{"compound": "zircon-type gadolinium orthovanadate", "system": "gap: HSE06, wavelength: 229, period: 92, width: 28, height: 138", "method": "Meep, on r2SCAN with the gap of HSE06", "229 nm extinction ratio as a wire-grid polarizer [dB]": 18.1, "wire-grid polarizer transmittance at 229 nm [%]": 51}